Calculated properties

## amorphous InGaZnO4 (cooled at 270 K/ps), O atom (neighbours Ga at 1.89 Å (which has 4 O), Ga at 1.92 Å (4 O), In at 2.37 Å (6 O), In at 2.38 Å (4 O); 2.63 Å from the defect) at an O vacancy (charge +1; the missing O was bonded to 2 In and 1 Ga; nearest metals In at 2.0 Å, In at 2.1 Å, Ga at 2.3 Å, Ga at 3.5 Å and In at 3.8 Å)
r²SCAN results
remark: not checked against measurements; a learned potential made the glass; this form is never the stable one in HSE06
isotropic ¹⁷O hyperfine constant a_iso: -66.8 MHz
¹⁷O hyperfine coupling A_xx (smallest-magnitude principal value): -57.1 MHz
¹⁷O hyperfine tensor eigenvalue of second-largest magnitude: -57.2 MHz
oxygen-17 principal hyperfine parameter A of largest magnitude: -86.2 MHz

## In-Ga-Zn oxide (amorphous, 1:1:4 metal atomic ratio), O atom (neighbours Ga at 1.87 Å (which has 3 O), Zn at 2.02 Å (4 O), Zn at 2.03 Å (4 O), In at 2.16 Å (5 O); 2.84 Å from the defect) at an O vacancy holding one H (charge 0; as H on metal; the missing O was bonded to 1 Ga and 2 Zn; nearest metals Ga at 1.8 Å, Zn at 1.9 Å, Zn at 2.1 Å, Zn at 3.2 Å and Zn at 3.2 Å)
HSE06 on r²SCAN geometries results
remark: not checked against measurements; a learned potential made the glass; this form is never the stable one in HSE06
isotropic ¹⁷O hyperfine constant a_iso: -41.2 MHz
¹⁷O hyperfine coupling A_xx (smallest-magnitude principal value): -32.8 MHz
¹⁷O hyperfine tensor eigenvalue of second-largest magnitude: -33.2 MHz
oxygen-17 principal hyperfine parameter A of largest magnitude: -57.7 MHz

## amorphous Ga-Zn oxide (Ga:Zn = 1:1), O atom (neighbours Ga at 1.90 Å (which has 3 O), Zn at 1.98 Å (4 O), Zn at 2.08 Å (4 O), Zn at 2.09 Å (4 O); 3.1 Å from the defect) at an O vacancy (charge +1; the missing O was bonded to 2 Ga and 2 Zn; nearest metals Ga at 1.8 Å, Ga at 1.8 Å, Zn at 2.3 Å, Zn at 2.4 Å and Zn at 3.5 Å)
HSE06 on r²SCAN geometries results
remark: not checked against measurements; a learned potential made the glass; this form is never the stable one in HSE06
isotropic ¹⁷O hyperfine constant a_iso: -59.5 MHz
¹⁷O hyperfine coupling A_xx (smallest-magnitude principal value): -49.4 MHz
¹⁷O hyperfine tensor eigenvalue of second-largest magnitude: -49.8 MHz
oxygen-17 principal hyperfine parameter A of largest magnitude: -79.2 MHz

## In-Ga-Zn oxide (amorphous, 1:4:1 metal atomic ratio), O atom (neighbours Ga at 1.85 Å (which has 4 O), Ga at 1.87 Å (5 O), Ga at 2.20 Å (5 O); 2.36 Å from the defect) at interstitial H (charge 0; as H on metal; nearest metals Zn at 2.0 Å, Ga at 2.1 Å, Ga at 2.6 Å, Ga at 2.9 Å and Ga at 3.2 Å)
r²SCAN results
remark: a learned potential made the glass; this form is never the stable one in HSE06
isotropic ¹⁷O hyperfine constant a_iso: -17.8 MHz
¹⁷O hyperfine coupling A_xx (smallest-magnitude principal value): -7.2 MHz
¹⁷O hyperfine tensor eigenvalue of second-largest magnitude: -7.4 MHz
oxygen-17 principal hyperfine parameter A of largest magnitude: -38.7 MHz

## In-Ga-Zn oxide (amorphous, 1:3:2 metal atomic ratio), O atom (neighbours Ga at 1.78 Å (which has 3 O), Zn at 1.96 Å (5 O), Zn at 2.03 Å (4 O); 3.0 Å from the defect) at an O vacancy (charge +1; the missing O was bonded to 1 In and 3 Ga; nearest metals Ga at 1.6 Å, Ga at 1.8 Å, Ga at 2.3 Å, In at 2.4 Å and Ga at 3.2 Å)
HSE06 on r²SCAN geometries results
remark: not checked against measurements; a learned potential made the glass; this form is never the stable one in HSE06
isotropic ¹⁷O hyperfine constant a_iso: -27.3 MHz
¹⁷O hyperfine coupling A_xx (smallest-magnitude principal value): -8.8 MHz
¹⁷O hyperfine tensor eigenvalue of second-largest magnitude: -9.1 MHz
oxygen-17 principal hyperfine parameter A of largest magnitude: -63.9 MHz

## In-Ga-Zn oxide (amorphous, 3:1:1 metal atomic ratio), O atom (neighbours In at 2.10 Å (which has 4 O), In at 2.24 Å (6 O), In at 2.44 Å (6 O), In at 2.46 Å (6 O); 3.37 Å from the defect) at an O vacancy (charge +1; the missing O was bonded to 4 In; nearest metals In at 2.1 Å, In at 2.2 Å, In at 2.6 Å, In at 2.6 Å and In at 3.7 Å)
HSE06 on r²SCAN geometries results
remark: not checked against measurements; a learned potential made the glass; the structure isn't a minimum in HSE06; it may ionize in a larger cell; this form is never the stable one in HSE06
isotropic ¹⁷O hyperfine constant a_iso: -40.3 MHz
¹⁷O hyperfine coupling A_xx (smallest-magnitude principal value): -30.3 MHz
¹⁷O hyperfine tensor eigenvalue of second-largest magnitude: -30.5 MHz
oxygen-17 principal hyperfine parameter A of largest magnitude: -60.2 MHz

## amorphous In-Ga-Zn oxide (In:Ga:Zn = 1:3:6), O atom (neighbours Ga at 1.85 Å (which has 4 O), Zn at 2.07 Å (5 O), In at 2.26 Å (5 O), Zn at 2.41 Å (4 O); 2.43 Å from the defect) at an O vacancy (charge +1; the missing O was bonded to 1 Ga and 2 Zn; nearest metals Zn at 1.6 Å, Ga at 1.8 Å, Zn at 2.4 Å, Zn at 2.6 Å and Ga at 2.8 Å)
LAK on r²SCAN geometries results
remark: not checked against measurements; a learned potential made the glass; this form is never the stable one in HSE06
isotropic ¹⁷O hyperfine constant a_iso: -56.1 MHz
¹⁷O hyperfine coupling A_xx (smallest-magnitude principal value): -41.6 MHz
¹⁷O hyperfine tensor eigenvalue of second-largest magnitude: -41.9 MHz
oxygen-17 principal hyperfine parameter A of largest magnitude: -84.8 MHz

## a-Ga2O3, O atom (neighbours Ga at 1.83 Å (which has 3 O), Ga at 1.88 Å (5 O), Ga at 1.98 Å (5 O); 2.91 Å from the defect) at an O vacancy (charge +1; the missing O was bonded to 3 Ga; nearest metals Ga at 1.9 Å, Ga at 2.3 Å, Ga at 2.5 Å, Ga at 2.7 Å and Ga at 2.9 Å)
LAK on r²SCAN geometries results
remark: not checked against measurements; a learned potential made the glass; the structure isn't a minimum in HSE06; this form is never the stable one in HSE06
isotropic ¹⁷O hyperfine constant a_iso: -41.4 MHz
¹⁷O hyperfine coupling A_xx (smallest-magnitude principal value): -28.8 MHz
¹⁷O hyperfine tensor eigenvalue of second-largest magnitude: -29.4 MHz
oxygen-17 principal hyperfine parameter A of largest magnitude: -66.0 MHz

## amorphous In-Ga-Zn oxide (In:Ga:Zn = 1:1:2), O atom (neighbours Ga at 1.84 Å (which has 4 O), Zn at 1.92 Å (4 O), Zn at 1.94 Å (4 O); H at 2.15 Å; 2.15 Å from the defect) at interstitial H (charge 0; as H on metal; nearest metals Zn at 1.7 Å, Ga at 2.0 Å, Zn at 2.3 Å, Ga at 2.5 Å and Ga at 3.4 Å)
r²SCAN results
remark: a learned potential made the glass; the structure isn't a minimum in HSE06; this form is never the stable one in HSE06
isotropic ¹⁷O hyperfine constant a_iso: -58.0 MHz
¹⁷O hyperfine coupling A_xx (smallest-magnitude principal value): -22.0 MHz
¹⁷O hyperfine tensor eigenvalue of second-largest magnitude: -22.0 MHz
oxygen-17 principal hyperfine parameter A of largest magnitude: -130 MHz

## amorphous ternary oxide containing gallium and zinc in a mole ratio of 5 to 1, O atom (neighbours Ga at 1.87 Å (which has 4 O), Ga at 1.90 Å (3 O), Zn at 2.05 Å (4 O), Zn at 2.23 Å (5 O); 3.41 Å from the defect) at an O vacancy (charge +1; the missing O was bonded to 3 Ga; nearest metals Ga at 2.0 Å, Ga at 2.4 Å, Ga at 2.5 Å, Ga at 3.1 Å and Zn at 3.5 Å)
HSE06 on r²SCAN geometries results
remark: not checked against measurements; a learned potential made the glass; this form is never the stable one in HSE06
isotropic ¹⁷O hyperfine constant a_iso: -89.0 MHz
¹⁷O hyperfine coupling A_xx (smallest-magnitude principal value): -78.0 MHz
¹⁷O hyperfine tensor eigenvalue of second-largest magnitude: -78.0 MHz
oxygen-17 principal hyperfine parameter A of largest magnitude: -110 MHz

## amorphous ternary oxide containing gallium and zinc in a mole ratio of 1 to 2, O atom (neighbours Zn at 1.89 Å (which has 3 O), Zn at 2.00 Å (4 O), Zn at 2.05 Å (5 O), Zn at 2.08 Å (5 O); 2.73 Å from the defect) at an O vacancy (charge +1; the missing O was bonded to 1 Ga and 3 Zn; nearest metals Zn at 1.6 Å, Zn at 1.9 Å, Zn at 2.2 Å, Ga at 3.2 Å and Zn at 3.2 Å)
HSE06 on r²SCAN geometries results
remark: not checked against measurements; a learned potential made the glass; this form is never the stable one in HSE06
isotropic ¹⁷O hyperfine constant a_iso: -60.9 MHz
¹⁷O hyperfine coupling A_xx (smallest-magnitude principal value): -47.4 MHz
¹⁷O hyperfine tensor eigenvalue of second-largest magnitude: -47.7 MHz
oxygen-17 principal hyperfine parameter A of largest magnitude: -87.4 MHz

## In-Ga-Zn oxide (amorphous, 5:1:6 metal atomic ratio), O atom (neighbours Zn at 1.95 Å (which has 4 O), Zn at 2.07 Å (3 O), In at 2.24 Å (5 O), In at 2.30 Å (6 O); 2.66 Å from the defect) at an O vacancy holding one H (charge 0; as H on metal; the missing O was bonded to 1 In and 3 Zn; nearest metals Zn at 1.9 Å, Zn at 2.0 Å, In at 2.2 Å, Zn at 2.2 Å and Zn at 3.1 Å)
HSE06 on r²SCAN geometries results
remark: not checked against measurements; a learned potential made the glass; it may ionize in a larger cell; this form is never the stable one in HSE06
isotropic ¹⁷O hyperfine constant a_iso: -45.4 MHz
¹⁷O hyperfine coupling A_xx (smallest-magnitude principal value): -39.8 MHz
¹⁷O hyperfine tensor eigenvalue of second-largest magnitude: -40.1 MHz
oxygen-17 principal hyperfine parameter A of largest magnitude: -56.2 MHz